Calculated properties

## bare Mo(110), MoO2Br2 adsorbed on a full inhibitor layer of acetylacetone (enol) (bound by Hacac → C5H7O2* + ½ H2; 3.3 per nm²), less one molecule per cell,, 1.54 nm² cell
r²SCAN+rVV10 results
d(O_ads–Mo_surf), shortest: 2.07 Å
elevation of the precursor's Mo above the highest non-hydrogen atom of the undisturbed layer: -1.4 Å
Bader charge of the adsorbate: -2.26 e

## OH-terminated a-MoO3 (4.1 OH/nm²) as a model for molybdenum native oxide, tetraisopropoxohafnium adsorbed, lateral cell area: 1.46 nm²
r²SCAN+rVV10 results
remark: includes a rearrangement of the surface; one patch of a glass that a learned potential made
d(O_ads–Mo_surf), shortest: 2.02 Å
d(Hf_ads–O_surf), shortest: 2.21 Å
Δd_max(Hf–O)/d0 upon adsorption: 19 %
Bader charge of the adsorbate: 0.27 e